DFT results

| Formula | Symmetry | Functional | Theoretical bandgap energy [eV] |
|---|---|---|---|
| Pt2SeS | P-4m2 | HSE06 | 1.43 |
| Hf2Mo2N | P4/mmm | r2SCAN | 0.00 |
| LiBe2BO4 | Pmn21 | HSE06 | 9.73 |
| Rb4CaCr3Cl12 | R-3 | HSE06 | 2.69 |